DFT results

compound  system  functional  remark  result
NiCp2 adsorbed on Ru(0001), with a quarter layer of O in hcp hollows (2×2)  coverage 0.99 per nm², intact  vdW-DF2  not checked against measurements; partly dissociated, with a bond stretched by over 18%  adsorption energy (negative if bound) -1.25 eV
BuSH adsorbed on bare monoclinic HfO2(-111)  coverage 0.76 per nm², intact  rev-vdW-DF2//r²SCAN+rVV10  not checked against measurements  adsorption energy (negative if bound) -1.16 eV
MoCp(CO)2(NO) adsorbed on Mo(110) precovered with 4.6 O per nm²  1.75 nm² cell  rev-vdW-DF2  this method missed its lab check on clean surfaces  adsorption energy E_ads (negative = bound) -6.00 eV
(CH3)2NNH2 adsorbed on Ir(111) precovered with 1.9 (Cp) per nm²  1.61 nm² cell  optB88-vdW//rev-vdW-DF2  the same calculation in rev-vdW-DF2 missed its lab check on clean surfaces; the layer has a lower arrangement that the search missed  adsorption energy E_ads (negative = bound) -1.42 eV